Computed values

C-type scandium oxide, point defect Al_Sc, charge 0, on the Sc site with 6 O at 2.12 Å, atom: O with 1 Al at 1.97 Å and 3 Sc at 2.10 to 2.16 Å, 2.0 Å from the defect | PBEsol ΔSCF on r²SCAN geometries (remark: such values missed their lab check) | core-level O 1s binding-energy shift (relative to the perfect crystal): -0.01 eV
gas-phase dissociation GeCl2(OMe)⁻ → GeCl2 + OCH3⁻ | ωB97M-V//ωB97X-D3(BJ) (remark: not checked against measurements) | dissociation energy at 0 K: 3.69 eV